DFT results

compound  case  theory  remark  est. post-escape outward K.E. of Ru (recoil energy 8.388 eV) [eV]  est. post-escape outward K.E. of Ru (recoil energy 11.06 eV) [eV]
clean Ru(10$\bar{1}$0) surface  recoil ejection of Ru from the surface, Ru at the very top of the surface launched straight out along the normal, 8×Ru-Ru bonds, A = 0.92 nm², T = 0 K  r2SCAN molecular dynamics  not checked against measurements; r2SCAN probably overstates the slab's magnetism  0.35  3.08